* As dangling bond (backed by three Ga) with added H near the interface of HfO2 on GaAs(110), 0.9 Å into the GaAs from interface 1, its upper (110) face against HfO$_2$: DFT-HSE06 (remark: one site in one model; a lower structure may be missing; not checked against measurements) binding energy (positive if bound) relative to interstitial H 6.4 Å into the GaAs (Fermi level at the VBM of GaAs) 0.95 eV, binding energy (positive if bound) relative to interstitial H 6.4 Å into the GaAs (Fermi level at mid-gap of GaAs) 0.95 eV, binding energy (positive if bound) relative to interstitial H 6.4 Å into the GaAs (Fermi level at the CBM of GaAs) -0.06 eV